First-principles data

1. gas-phase proton-transfer reaction WOCl₄ + HBr → WOBrCl₃ + HCl: r²SCAN-D4//ωB97X-D3(BJ) (remark: the same calculation in ωB97M-V missed its lab check on activation energies) activation enthalpy at 298 K (from separated reactants, singlet path) 28.3 kJ/mol
2. zinc-blende CdTe (F-43m), vacancy of Te next to interstitial H, charge +1, C2v symmetry, local vibrational mode: the 3rd highest of 3, a bend or wag of H across its bonds to Cd and Cd: RPBE at r²SCAN's lattice harmonic wavenumber (64-site cell, one k-point) 473 cm-1
3. clean InAs(111)B-2×2, reaction InCl(g) → InCl* (adsorption of a growth species), 1.92 nm² cell: ωB97M-V//r²SCAN+rVV10 (remark: not checked against measurements) adsorption energy (negative if bound) -0.80 eV
4. gas-phase dissociative electron attachment e⁻ + Pt(CO)3(PMe3) → Pt(CO)2(PMe3)⁻ + CO: r²SCAN-D4//ωB97X-D3(BJ) (remark: not checked against measurements) thermochemical threshold energy at 0 K 0.21 eV
5. amorphous indium gallium oxide with an atomic In:Ga ratio of 1:5, O atom (neighbours Ga at 1.88 Å (which has 5 O), Ga at 2.01 Å (5 O), In at 2.23 Å (5 O), In at 2.65 Å (6 O)), quenched sample no. 5, free of defects, convolved with a 1 eV broadening function, energies calibrated on the observed peak of ZnO: r²SCAN with a full core hole (remark: not checked against measurements; a learned potential made the glass) peak cross-section of the O K-edge absorption (1st of 3 peaks) 1.17 Mb, peak cross-section of the O K-edge absorption (2nd of 3 peaks) 0.79 Mb, peak cross-section of the O K-edge absorption (3rd of 3 peaks) 0.73 Mb
6. hydroxylated monoclinic HfO₂(1̄11) with terminal and bridging OH densities of 2.3 and 2.3 nm⁻² respectively, band of the bend of OH bonded to Hf and Zr (mixed with the Zr-O stretch of OH bonded to Hf and Zr; symmetric Hf-O stretch of OH bonded to two Hf; the lower in wavenumber of 2 such; one mode per cell) at the reacting site after the step O-H* + ZrCl4 → O-ZrCl3* + HCl, cell covering 1.3 square nanometres: rev-vdW-DF2 (remark: not checked against measurements; the product may have lower forms; less sure, as it couples to atoms that were held) infrared intensity (per cell, field normal to the surface) 9.9 km/mol
7. volume diffusion of Pt in fcc Ir: r2SCAN (remark: this method missed its lab check) energy of the substitutional Pt above the most stable state of Pt there 0.00 eV, energy of the pair of substitutional Pt and a vacancy on Ir sites above the most stable state of Pt there 1.50 eV
8. amorphous oxide with a metal composition of In:Ga:Zn = 2:3:1, O atom (bonded to 1 In, 1 Ga and 1 Zn; 3.07 Å from the defect) at interstitial H (charge -1; as H on metal; nearest metals Zn at 1.6 Å, Zn at 1.8 Å, In at 2.6 Å, Ga at 3.1 Å and Ga at 3.4 Å): r2SCAN (remark: not checked against measurements; a learned potential made the glass; usually not the lowest form at this charge; includes a lasting rearrangement of the glass; without the cell's charged background, about 0.2 eV higher per unit of positive charge; with the core hole its sign may differ) initial-state O 1s binding-energy shift (relative to its element's mean in the defect-free film) -0.01 eV, initial-state O 1s binding-energy shift (relative to the same atom without the defect) 0.03 eV
9. P21/c monoclinic Hf₀.₅Zr₀.₅O₂ with cation-site La (6.25%) and anion-site H (3.12%), relaxed lattice parameters and positions (zero stress), one Hf₁₅Zr₁₅La₂O₆₂H₂ SQS, no configurational averaging: HSE06 (remark: not checked against measurements) computed band gap (counting any defect levels) 5.5 eV
10. bare α-Al2O3(0001), C atom (bonded to O and S, and to O of the surface) of intact adsorbed COS, coverage 0.73 per nm²: r²SCAN ΔSCF on r²SCAN+rVV10 geometries (remark: its lab check passed, but had no case like this; less sure, as electrons probably drifted into a level that the hole pulls down) core-level C 1s binding energy (from the vacuum level of the adsorbate-free surface, calibrated to one measured line) 294.55 eV
11. amorphous indium gallium oxide with an atomic In:Ga ratio of 2:1, O atom (bonded to 2 In and 1 Ga at 1.83 to 2.33 Å), sample 7, generated by quenching, no defect introduced: LAK on r²SCAN geometries (remark: such values missed their lab check; a learned potential made the glass) quadrupole coupling C_Q of ¹⁷O -3.00 MHz
12. Ho-doped tetragonal (P42/nmc) Hf₀.₅Zr₀.₅O₂ with Ho on 12.5% of cation sites and compensating vacancies on 3.12% of O sites, relaxed lattice parameters and positions (zero stress), one Hf₁₄Zr₁₄Ho₄O₆₂ SQS, no configurational averaging: HSE06 on r²SCAN+rVV10 geometries (remark: the same calculation in r2SCAN+rVV10 missed its lab check) energy relative to the polar Pca21 phase -10.7 meV per formula unit
13. amorphous oxide with a metal composition of In:Ga:Zn = 1:3:6, O atom (bonded to 2 In and 1 Zn; to 2 In and 2 Zn without the defect; 3.99 Å from the defect) at an O vacancy holding one H (charge -1; as H on metal; the missing O was bonded to 1 In, 1 Ga and 2 Zn; nearest metals Zn at 1.9 Å, Zn at 2.0 Å, Ga at 2.0 Å, In at 2.2 Å and Zn at 2.8 Å): HSE06 on r²SCAN geometries (remark: such values missed their lab check; a learned potential made the glass; it may ionize in a larger cell; metals trap two of the electrons, and in HSE06 such forms are almost never as stable as charge +1; the sign means little, as η is near 1) quadrupole coupling C_Q of ¹⁷O 5.40 MHz
14. amorphous oxide with a metal composition of In:Ga:Zn = 1:2:1, O atom (bonded to 1 In, 1 Ga and 1 Zn at 1.80 to 2.07 Å), sample 5, generated by quenching, no defect introduced: LAK on r²SCAN geometries (remark: such values missed their lab check; a learned potential made the glass) quadrupole coupling C_Q of ¹⁷O -4.80 MHz
15. α-cristobalite SiO2(101) with 4.9 single silanols per nm², reaction O-BH2* + O3 → O-BH(OOOH)* (oxidant's insertion; following O-H* + BH3 → O-BH2* + H2; the grafted B is bonded to one O of the surface), 1.63 nm² cell: RPBE//r²SCAN+rVV10 (remark: not checked against measurements) adsorption energy before reaction (negative if bound) 0.06 eV, reaction energy (from the separated reactants to the product) -3.39 eV
16. TiI₄* + SiI₃* -> TiI₃* + SiI₄* on Si/Ti-terminated Ti₅Si₃ (0001): harmonic transition-state theory on rev-vdW-DF2 (remark: this method missed its lab check on barriers; the program warned about an electronic state; the barrier may be far too high, as the path may not begin at the reactant's lowest pose) log10 of the forward rate constant in s⁻¹ (200 °C, per site at unit coverages) -22.8, log10 of the forward rate constant in s⁻¹ (300 °C, per site at unit coverages) -16.6, log10 of the forward rate constant in s⁻¹ (400 °C, per site at unit coverages) -12.2, log10 of the backward rate constant in s⁻¹ (300 °C, per site at unit coverages) -5.5
17. zinc-blende InP, Be on the In site adjacent to O on the P site, charge 0, C3v symmetry, local vibrational mode: the highest of 8, 2-fold degenerate: r2SCAN share of the mode's kinetic energy (on the defect's Be) 0.83, share of the mode's kinetic energy (on a P 2.17 Å from the defect's Be, the highest in share of 3 such) 0.06, share of the mode's kinetic energy (on a P 2.17 Å from the defect's Be, the 2nd highest in share of 3 such) 0.06, share of the mode's kinetic energy (on a P 2.17 Å from the defect's Be, the 3rd highest in share of 3 such) 0.06
18. B-for-Ru substitution in amorphous Ru₇₂B₂₈, avg. over sites: RPBE on r²SCAN geometries (remark: not checked against measurements; a learned potential made the glass) substitution energy (against bulk B and bulk Ru) 0.48 eV
19. amorphous In-Zn oxide (In:Zn = 2:1), O atom (bonded to 3 In and 1 Zn; 2.94 Å from the defect) at an O vacancy (charge +2; the missing O was bonded to 3 In; nearest metals In at 2.1 Å, In at 2.5 Å, In at 2.8 Å, Zn at 3.0 Å and Zn at 3.3 Å): r2SCAN (remark: not checked against measurements; a learned potential made the glass; includes a lasting rearrangement of the glass; without the cell's charged background, about 0.2 eV higher per unit of positive charge; with the core hole its sign may differ) initial-state O 1s binding-energy shift (relative to its element's mean in the defect-free film) 0.74 eV, initial-state O 1s binding-energy shift (relative to the same atom without the defect) 0.13 eV
20. a Si dangling bond (backed by two Si and one O) near the interface of HfO2 on Si(001), 0.4 Å into the Si from interface 1, the upper (001) face of Si against HfO2, total charge 0, reaction: Si-H + NH3 → Si-NH2 + H2: RPBE (remark: one path at one site in one model; the products have a lower arrangement; not checked against measurements) energy of the final state relative to the neutral passivated site alone and NH3 in the gas 1.02 eV
21. dissociation of adsorbed Al(N(CH₃)₂)Cl into adsorbed AlCl and N(CH₃)₂ on Al-terminated Ni₂Al₃(101̄1): RPBE//rev-vdW-DF2 activation barrier from the adsorbed reactant 0.77 eV
22. Mo((CH3)3CN)(N(CH3)2)2 adsorbed on Si-terminated Mo5Si3(110): r²SCAN+rVV10//rev-vdW-DF2 (remark: the same calculation in rev-vdW-DF2 missed its lab check) formation energy (against Mo(s), CH4(g), NH3(g) and H2(g)) 5.90 eV
23. shorted capacitor of wurtzite Al0.67Sc0.33N (0001) on Pt(111) and under Zr-ended ZrN(111), 8 cation planes thick, ordered alloy with zigzag chains of the rarer cation, fcc Pt and rock-salt ZrN strained to fit the film, abrupt single-domain model, polarized toward the top interface, at the interface that the polarization points toward: r²SCAN+rVV10 (remark: not checked against measurements) areal density of contacts from the film's Sc to the electrode's Zr 10.9 per nm², shortest length of contacts from the film's Sc to the electrode's Zr 3.19 Å, mean length of contacts from the film's Sc to the electrode's Zr 3.19 Å
24. otherwise H-covered Si(001)-2×1, reaction F* + H* → HF(g) (recombinative desorption) at facing atoms of two dimer rows (Si-F and Si-H), 2.36 nm² cell: HSE06-D3(BJ)//r²SCAN+rVV10 with a ωB97M-V cluster correction (remark: not checked against measurements) reaction energy (to the adsorbed products, before desorption) 3.51 eV
25. Y,Ta co-doped antipolar orthorhombic Pbca HfO₂ with 6.25% Y and 6.25% Ta on the cation sites, epitaxial constraint: polar phase (001), biaxial strain 0%, orientation of lowest energy for this phase, 1 SQS, Hf₂₈Y₂Ta₂O₆₄: PBEsol (remark: not checked against measurements) shortest edge of the pseudocubic cell 5.007 Å, middle edge of the pseudocubic cell 5.029 Å, longest edge of the pseudocubic cell 5.235 Å
26. gaseous SnMe3(tBu), name: (tert-butyl)trimethyltin: binary-encounter-Bethe (BEB) theory on G0W0 levels//ωB97X-D3(BJ) (remark: not checked against measurements) electron energy at the peak of the ionization cross section 68 eV
27. amorphous MgAl2O4, one He atom, at one cell's bottleneck, in a ring of 3 Al, 1 Mg and 4 O atoms, centred 1.68 Å from the nearest atom of the undisturbed glass, closest contact He to Al 1.93 Å: r²SCAN+rVV10 (remark: a learned potential made the glass) length of the hop over the barrier 4.0 Å, largest net move of an atom of the glass in the hop over the barrier 0.1 Å, barrier of that single hop from its shallower side (at coarser settings) 0.64 eV, barrier of that single hop from its deeper side (at coarser settings) 1.29 eV
28. amorphous oxide with a metal composition of In:Ga:Zn = 1:1:4, O atom (bonded to 4 Zn; 3.55 Å from the defect) at an O vacancy with one H 3.4 Å away (charge -1; as H on metal; the missing O was bonded to 1 Ga and 2 Zn; the metals nearest to the vacant site are Zn at 1.6 Å, Zn at 1.7 Å, Zn at 2.1 Å, Zn at 2.2 Å and Zn at 3.3 Å): LAK on r²SCAN geometries (remark: such values missed their lab check; a learned potential made the glass; it may ionize in a larger cell; metals trap two of the electrons, and in HSE06 such forms are almost never as stable as charge +1; includes a lasting rearrangement of the glass) quadrupole coupling C_Q of ¹⁷O 2.38 MHz
29. amorphous indium zinc oxide with an atomic In:Zn ratio of 1:1, O atom (neighbours Zn at 2.06 Å (which has 4 O), Zn at 2.17 Å (5 O), In at 2.22 Å (6 O), In at 2.29 Å (6 O), In at 2.29 Å (6 O)), quenched sample no. 6, free of defects, convolved with a 1 eV broadening function, energies calibrated on the observed peak of ZnO: r²SCAN with a full core hole (remark: not checked against measurements; a learned potential made the glass) peak cross-section of the O K-edge absorption (1st of 3 peaks) 1.07 Mb, peak cross-section of the O K-edge absorption (2nd of 3 peaks) 0.86 Mb, peak cross-section of the O K-edge absorption (3rd of 3 peaks) 0.90 Mb
30. reaction SiOCH3* → CH3O* + Si* on Si-terminated ZrSi2(021) (axes c < a < b): harmonic transition-state theory on r²SCAN+rVV10//rev-vdW-DF2 (remark: the same calculation in rev-vdW-DF2 missed its lab check on barriers) log10 of the forward rate constant in s⁻¹ (200 °C) -1.6, log10 of the forward rate constant in s⁻¹ (300 °C) 0.8, log10 of the forward rate constant in s⁻¹ (400 °C) 2.4, log10 of the backward rate constant in s⁻¹ (300 °C, per site at unit coverages) -2.6
31. uncovered (110) surface of GeO₂ with the rutile structure, ordered monolayer of the thiol C18H38S (R-SH → RS* + H*, R = octadecyl, H* on a surface anion), areal density 4.2 nm⁻², 3-molecule supercell: BEEF-vdW on rev-vdW-DF2 geometries (remark: not checked against measurements; sensitive to the slab's thickness; not every molecule is bonded to the surface; protons moved, so the layer isn't quite the equation's product) reaction energy per molecule (from the uncoated surface and the gas, negative if favourable) -1.97 eV
32. Ta(110)-supported Fe6 cluster, before reaction with the surface: r²SCAN+rVV10 (remark: this method missed its lab check) energy of the heaped or upright form less the flat-lying form 0.74 eV